Computed values

pre-reactive complex in the gas-phase insertion reaction of SiCl(CH3)3 with GeH2 to give CH3Si(CH3)2GeH2Cl, spin singlet; PW6B95-D3(BJ)//ωB97X-D3(BJ) (remark: not checked against measurements); relative enthalpy ΔH at 298 K (isolated reactants taken as zero) -45.4 kJ/mol
reactant-side complex (gas-phase protolysis, Nb(CH3)3Cl2 + HCOOH → Nb(HCOO)(CH3)2Cl2 + CH4), spin singlet; r2SCAN-D4//ωB97X-D3(BJ) (remark: not checked against measurements); relative enthalpy ΔH at 298 K (isolated reactants taken as zero) -33.0 kJ/mol
the reactant complex of the gas-phase oxidative addition CuCp + CH3OH → CuH(CH3O)Cp, singlet; ωB97M-V//ωB97X-D3(BJ) (remark: not checked against measurements); relative enthalpy ΔH at 298 K (isolated reactants taken as zero) -82.7 kJ/mol
exit-channel complex of the gas-phase BBr3 + Al(C2H5)3 → BBr2CH2CH3 + Al(C2H5)2Br ligand exchange, spin singlet; r2SCAN-D4//ωB97X-D3(BJ) (remark: not checked against measurements); relative enthalpy ΔH at 298 K (isolated reactants taken as zero) -185.7 kJ/mol
product complex of the gas-phase ligand exchange Ir(CH2CHCH2)(CO)3 + SiH3N(CH3)2 → Ir(N(CH3)2)(CO)3 + SiH3CH2CHCH2, spin singlet; PBE0-D3(BJ)//ωB97X-D3(BJ) (remark: not checked against measurements); relative enthalpy ΔH at 298 K (isolated reactants taken as zero) 53.1 kJ/mol
CrO2Cl···CH3Cl product complex formed by gas-phase abstraction from CrO2Cl2 by CH3, calculated as a doublet; PW6B95-D3(BJ)//ωB97X-D3(BJ) (remark: not checked against measurements); relative enthalpy ΔH at 298 K (isolated reactants taken as zero) -162.8 kJ/mol
pre-reactive complex for gas-phase ligand exchange between InF3 and SiH2Cl2 to form InHF2 and SiHCl2F, spin singlet; PBE0-D3(BJ)//ωB97X-D3(BJ) (remark: not checked against measurements); relative enthalpy ΔH at 298 K (isolated reactants taken as zero) -56.9 kJ/mol
the reactant complex of the gas-phase protolysis NiCl2 + CH3CH2OH → Ni(CH3CH2O)Cl + HCl, triplet; PW6B95-D3(BJ)//ωB97X-D3(BJ) (remark: not checked against measurements); relative enthalpy ΔH at 298 K (isolated reactants taken as zero) -94.1 kJ/mol
reactant complex of the gas-phase oxidative addition NbHCp2 + HCl → NbH2Cp2Cl, triplet electronic state; PBE0-D3(BJ)//ωB97X-D3(BJ) (remark: not checked against measurements); relative enthalpy ΔH at 298 K (isolated reactants taken as zero) -37.9 kJ/mol
reactant-side complex (gas-phase protolysis, HfF4 + PH3 → Hf(PH2)F3 + HF), spin singlet; ωB97M-V//ωB97X-D3(BJ) (remark: not checked against measurements); relative enthalpy ΔH at 298 K (isolated reactants taken as zero) -39.1 kJ/mol
reactant-side complex (gas-phase protolysis, MoO2Cl2 + CH3SH → MoO2(CH3S)Cl + HCl), spin singlet; PBE0-D3(BJ)//ωB97X-D3(BJ) (remark: not checked against measurements); relative enthalpy ΔH at 298 K (isolated reactants taken as zero) -36.9 kJ/mol
reactant complex of the gas-phase oxidative addition Ir(C2H4)(acac) + SiH2Cl2 → IrH(SiHCl2)(C2H4)(acac), singlet; acac: acetylacetonate; ωB97M-V//ωB97X-D3(BJ) (remark: not checked against measurements); relative enthalpy ΔH at 298 K (isolated reactants taken as zero) -189.9 kJ/mol
pre-reactive complex in the gas-phase insertion reaction of Nb(CH3)3Cl2 with SiCl2 to give Nb(SiCl2CH3)(CH3)2Cl2, spin singlet; PW6B95-D3(BJ)//ωB97X-D3(BJ) (remark: not checked against measurements); relative enthalpy ΔH at 298 K (isolated reactants taken as zero) -23.6 kJ/mol
product complex of the gas-phase ligand exchange Co(Me-amd)2 + AlH3 → CoH(Me-amd) + AlH2(Me-amd), quartet; Me-amd: N,N'-dimethylacetamidinate; PBE0-D3(BJ)//ωB97X-D3(BJ) (remark: not checked against measurements); relative enthalpy ΔH at 298 K (isolated reactants taken as zero) -257.1 kJ/mol
product complex of the gas-phase protolysis Hf(N(CH3)2)4 + CH3CH(CH3)OH → Hf(CH3CH(CH3)O)(N(CH3)2)3 + HN(CH3)2, spin singlet; PBE0-D3(BJ)//ωB97X-D3(BJ) (remark: not checked against measurements); relative enthalpy ΔH at 298 K (isolated reactants taken as zero) -135.2 kJ/mol
NbBr5···CH3CH(CH3)OH reactant complex on the gas-phase protonolysis pathway to Nb(CH3CH(CH3)O)Br4 + HBr, spin singlet; ωB97M-V//ωB97X-D3(BJ) (remark: not checked against measurements); relative enthalpy ΔH at 298 K (isolated reactants taken as zero) -87.8 kJ/mol
intermediate of the gas-phase oxidative addition MoHCp(CO)2 + CH4 → MoH2(CH3)Cp(CO)2, multiplicity 1, old and new bonds coexisting, off-pathway; ωB97M-V//ωB97X-D3(BJ) (remark: not checked against measurements); relative enthalpy ΔH at 298 K (isolated reactants taken as zero) -41.8 kJ/mol
reactant complex of the gas-phase ligand exchange ScCl3 + Si(CH3)3(N(CH3)2) → Sc(N(CH3)2)Cl2 + SiCl(CH3)3, spin singlet; PW6B95-D3(BJ)//ωB97X-D3(BJ) (remark: not checked against measurements); relative enthalpy ΔH at 298 K (isolated reactants taken as zero) -171.1 kJ/mol
the product complex of the gas-phase silylation RuF5 + Si2Cl6 → Ru(SiCl3)F4 + SiCl3F, quartet; PW6B95-D3(BJ)//ωB97X-D3(BJ) (remark: not checked against measurements); relative enthalpy ΔH at 298 K (isolated reactants taken as zero) -311.5 kJ/mol
exit-channel complex of the gas-phase MoO2Br2 + Ga(CH3)3 → MoO2(CH3)Br + Ga(CH3)2Br ligand exchange, spin singlet; r2SCAN-D4//ωB97X-D3(BJ) (remark: not checked against measurements); relative enthalpy ΔH at 298 K (isolated reactants taken as zero) -93.1 kJ/mol
reactant-side complex (gas-phase protolysis, BBr(OH)2 + H2O → B(OH)3 + HBr), spin singlet; ωB97M-V//ωB97X-D3(BJ) (remark: not checked against measurements); relative enthalpy ΔH at 298 K (isolated reactants taken as zero) -30.1 kJ/mol
intermediate of the gas-phase ligand exchange PtH(MeCp)(CH3)2 + AlH3 → PtH2(MeCp)(CH3) + AlH2(CH3), singlet, with both the reactant and the product bonds; PW6B95-D3(BJ)//ωB97X-D3(BJ) (remark: not checked against measurements; a run didn't converge); relative enthalpy ΔH at 298 K (isolated reactants taken as zero) -31.9 kJ/mol
exit-channel complex of the gas-phase Mo(CH3)3Cl2 + Al(CH3)3 → Mo(CH3)4Cl + Al(CH3)2Cl ligand exchange, calculated as a doublet; PBE0-D3(BJ)//ωB97X-D3(BJ) (remark: not checked against measurements); relative enthalpy ΔH at 298 K (isolated reactants taken as zero) -94.5 kJ/mol
the reactant complex of the gas-phase oxidative addition Rh(acac) + HF → RhH(acac)F, triplet; acac: acetylacetonate; ωB97M-V//ωB97X-D3(BJ) (remark: not checked against measurements; a ground state's spin is unsure); relative enthalpy ΔH at 298 K (isolated reactants taken as zero) -48.1 kJ/mol